Computed values

ZnNiFeInO5 (P3m1) / r2SCAN+U / mass density: 6.07 g/cc / energy relative to the most stable decomposition products: 96 meV per atom